Calculated properties

Formula & Symmetry & Functional & Result \\
\hline
monoclinic Cu2ZnSiTeS3 & #8 & r2SCAN & elastic modulus c44 47.9 GPa; elastic modulus c55 46.4 GPa; elastic modulus c66 21.8 GPa; elastic modulus c15 -0.4 GPa; elastic modulus c25 -2.4 GPa; elastic modulus c35 0.5 GPa \\
hexagonal Na2O2 & #189 & r2SCAN & elastic modulus c11 109 GPa; elastic modulus c12 38.2 GPa; elastic modulus c13 27.1 GPa; elastic modulus c33 114 GPa; elastic modulus c44 30.9 GPa \\
BaMg3GeN4 & Cm & r2SCAN & elastic modulus c46 -6.8 GPa \\
monoclinic BaAu2GeSe2S2 & #5 & r2SCAN+rVV10 and r2SCAN & elastic modulus c44 8.1 GPa; elastic modulus c55 13.6 GPa; elastic modulus c66 8.8 GPa; elastic modulus c15 -13.5 GPa; elastic modulus c25 2.4 GPa; elastic modulus c35 -8.5 GPa \\
monoclinic YBi3Cr4O12 & #6 & r2SCAN+U and HSE06 & elastic modulus c11 307 GPa; elastic modulus c12 129 GPa; elastic modulus c13 158 GPa; elastic modulus c22 336 GPa; elastic modulus c23 125 GPa; elastic modulus c33 285 GPa \\
orthorhombic C11H10Cl2N4OZn & #43 & r2SCAN+rVV10 and r2SCAN & elastic modulus c11 24.3 GPa; elastic modulus c12 7.3 GPa; elastic modulus c13 14.7 GPa; elastic modulus c22 20.4 GPa; elastic modulus c23 13.2 GPa; elastic modulus c33 36.1 GPa \\
monoclinic CaSn3S4 & #6 & r2SCAN+rVV10 and r2SCAN & elastic modulus c44 10.5 GPa; elastic modulus c55 11.2 GPa; elastic modulus c66 49.9 GPa; elastic modulus c15 -1.0 GPa; elastic modulus c25 1.8 GPa; elastic modulus c35 5.5 GPa \\
tetragonal Fe2SeS & #99 & r2SCAN+rVV10 and HSE06 & elastic modulus c11 80.4 GPa; elastic modulus c12 36.1 GPa; elastic modulus c13 15.0 GPa; elastic modulus c33 29.0 GPa; elastic modulus c44 13.5 GPa; elastic modulus c66 49.9 GPa \\
FeCr2SeS3 & Cm & r2SCAN+U and HSE06 & elastic modulus c44 56.7 GPa; elastic modulus c55 47.2 GPa; elastic modulus c66 26.2 GPa; elastic modulus c15 -3.7 GPa; elastic modulus c25 3.6 GPa; elastic modulus c35 -7.4 GPa \\
orthorhombic Cd3Zn2TeSe4 & #44 & r2SCAN+rVV10 and r2SCAN & elastic modulus c11 81.7 GPa; elastic modulus c12 31.5 GPa; elastic modulus c13 44.5 GPa; elastic modulus c22 93.2 GPa; elastic modulus c23 50.5 GPa; elastic modulus c33 67.3 GPa \\
BaAg2SiSe2S2 & C2 & r2SCAN+rVV10 and r2SCAN & elastic modulus c44 22.3 GPa; elastic modulus c55 21.4 GPa; elastic modulus c66 22.1 GPa; elastic modulus c15 -11.3 GPa; elastic modulus c25 -9.5 GPa; elastic modulus c35 -13.1 GPa \\
Sb2O2(CO3) & Cm & r2SCAN+rVV10 and r2SCAN & elastic modulus c46 12.0 GPa \\
tetragonal ZnInGaTe4 & #82 & r2SCAN+rVV10 and r2SCAN & elastic modulus c16 0.8 GPa \\
rhombohedral Y2MgSnO6 & #146 & r2SCAN & elastic modulus c15 2.2 GPa \\
orthorhombic KCa4(BO3)3 & #40 & r2SCAN & elastic modulus c44 55.6 GPa; elastic modulus c55 47.3 GPa; elastic modulus c66 48.9 GPa \\
monoclinic SrHfGe2O7 & #5 & r2SCAN & elastic modulus c46 20.4 GPa \\